First-principles data

Compound & Symmetry & Theory & Mean density of states in a window of roughly ±0.2 eV centred on E_F [states/eV per atom] \\
\hline
Hf₂CN & Pnnm & HSEsol & 0.193 \\